Simulation summary

Within r2SCAN+rVV10, MnMoTeO6 in P21212 is found to have a cell volume per atom of 13.2 Å^3/atom.
Within r2SCAN+rVV10, Cr1 I6 Li1 Rb2 in P-3m1 is found to have a cell volume per atom of 37.2 Å^3/atom.